Simulation summary

wurtzite AlN, Ca_Al–Ge_Al complex, defect charge -1, electron spin 1/2, point symmetry ~C1 | r²SCAN on HSE06 geometries (remark: this charge is never the stable one) | total spin population on the Al atoms 0.17 electrons | total spin population on the Ca atoms 0.00 electrons | total spin population on the Ge atoms 0.28 electrons | total spin population on the N atoms 0.54 electrons
θ-Al2O3, H_i–H_i complex, defect charge -1, electron spin 1/2, point symmetry ~C1 | PBEsol on HSE06 geometries (remark: this charge is never the stable one) | total spin population on the Al atoms 0.09 electrons | total spin population on the H atoms 0.48 electrons | total spin population on the O atoms 0.43 electrons